Simulation summary

ωB97M-V//ωB97X-D3(BJ) run on the gas-phase reaction HfCp2Cl2 + C6H5OH → Hf(OC6H5)Cp2Cl + HCl, second reactant: a molecular model of a phenolic hydroxyl; surface modeled: an oxidised carbon mask, or a resist finished: Eckart tunneling factor at the highest transition state (100 °C) = 1, Eckart tunneling factor at the highest transition state (200 °C) = 1, Eckart tunneling factor at the highest transition state (300 °C) = 1, Eckart tunneling factor at the highest transition state (400 °C) = 1
HSE06 run on In-Ga-Zn oxide (amorphous, 1:4:1 metal atomic ratio), O vacancy (charge +1; the missing O was bonded to 3 Ga; nearest metals Ga at 1.8 Å, Ga at 2.0 Å, Ga at 2.2 Å, Zn at 2.9 Å and Ga at 2.9 Å) (remark: not checked against measurements; a learned potential made the glass; it may ionize in a larger cell) finished: energy relative to the mean of the two neighbouring charge states (positive if this form is never stable) = 0.65 eV
r2SCAN+rVV10 run on clean Cu(111), dichlorobis(cyclopentadienyl)hafnium adsorbed on a full inhibitor layer of acetylacetone (enol) (bound by Hacac → C5H7O2* + ½ H2; 2.7 per nm²), 1.48 nm² surface unit cell (remark: the inhibitors move aside, over an unknown barrier) finished: shortest distance from the molecule's C to the surface's Cu = 3.04 Å, height of the precursor's Hf above the undisturbed layer's top heavy atom = 1.6 Å, net Bader charge of the adsorbed molecule = -0.04 e
rev-vdW-DF2 run on cleavage of cyclo[CH(SiI3)CHCHCHCH]* into C5H5* and SiI3* on the Si-terminated (021) facet of C49-phase TiSi2 (cell edges a < c < b) (remark: not checked against measurements; the surface itself rearranges; an adsorbate has partly split) finished: reaction energy (each species adsorbed separately) = -0.53 eV
HSE06 on r2SCAN geometries run on Ga2O3 in the amorphous phase, O atom (bonded to 3 Ga at 1.79 to 2.22 Å), melt-quench model no. 2, without defects (remark: such values missed their lab check; a learned potential made the glass) finished: quadrupole coupling C_Q of ¹⁷O = 5.94 MHz
r2SCAN molecular dynamics run on SiO2, recoiling O atom, α-quartz structure, bonded to 2 Si, 180-atom cell at 0 K, kicked along [0.1 0.09 -0.19 1], 54° from pointing at a bonded neighbour, on a line that passes 1.3 Å from the Si atom 1.0 Å ahead, one trajectory after a recoil of 15.7 eV finished: number of vacant O sites left = 1, number of vacant Si sites left = 0.00, number of atoms left out of place (interstitial, shifted or on another element's site) = 2, number of atoms that took a like atom's site = 0.00, final distance of the struck atom from its site = 3.0 Å
LDA on r2SCAN+rVV10 geometries run on slab model of the monoclinic Hf0.5Zr0.5O2 (011) surface (P21/c, free-standing, 8 cation layers), alternating Hf/Zr layers, 1 substitution(s) of 2 F for one O per 38 Å² cell on each side (remark: not checked against measurements) finished: surface energy (mean of both faces, relative to the crystal and free HF and H2O at 0 K) = 0.36 J/m², energy relative to the bulk monoclinic (P21/c) phase and free HF and H2O at 0 K = 106.0 meV per cation, energy change from the bare film (per O replaced by 2 F, taking up HF and giving off H2O, negative if favorable) = -3.274 eV, magnitude of the difference between its faces' vacuum levels = 0.04 eV
r2SCAN run on antipolar orthorhombic (Pbca) ZrO2 with Ge on 6.25% of the cation sites, clamped to the polar phase's (111) plane at -2% biaxial strain, in its own lowest orientation, one quasi-random Zr30Ge2O64 cell (remark: not checked against measurements) finished: shortest edge of the pseudocubic cell = 5.007 Å, middle edge of the pseudocubic cell = 5.051 Å, longest edge of the pseudocubic cell = 5.232 Å
r2SCAN+rVV10 run on amorphous HfO2 with 6.7 OH/nm², bis(ethylcyclopentadienyl)ruthenium adsorbed on a full inhibitor layer of acetylacetone (enol) (bound by Hacac + OH* → C5H7O2* + H2O; 3.3 per nm²), 1.19 nm² surface unit cell (remark: not checked against measurements; crowded by its periodic images; one patch of a glass that a learned potential made) finished: molecular adsorption energy (negative if bound) = -0.82 eV
r2SCAN + a Boltzmann size-effect model run on intermetallic LiRuGa2 [Fm-3m], (110) surface orientation, in-plane transport direction orthogonal to [1-10], no grain boundaries, purely diffuse surface scattering (remark: not checked against measurements; its bulk resistivity comes from a calculation that missed its lab check) finished: square-wire resistivity at 295 K (5 nm wide) = 41.9 μΩ cm, square-wire resistivity at 295 K (10 nm wide) = 32.3 μΩ cm, square-wire resistivity at 295 K (20 nm wide) = 27.5 μΩ cm
PBEsol run on Pt vacancy on Al-terminated fluorite PtAl2(111), without reconstruction, thermodynamically most stable termination (remark: the same calculation in r2SCAN missed its lab check on pure metals' adatoms) finished: migration barrier = 2.12 eV, activation energy of diffusion, formation plus migration (stoichiometric crystal at 300 °C) = 3.53 eV
transition-state theory on r2SCAN+rVV10 (no better than guessing on published processes) run on bare Mo(110) versus amorphous SiO2 with 4.1 OH per nm², initial uptake of MoO2Cl2 after the inhibitor butylphosphonic acid (100 Pa; a full layer wherever it stays), precursor at 10 Pa (remark: this method missed its lab check on sticking probabilities; first steps on ideal surfaces, not a film's selectivity; one patch of a glass that a learned potential made; the slab has a lower form; this approach missed its lab check on selectivity) finished: log10 of the uptake rate on Mo(110) over that on SiO2 (250 °C) = -23.0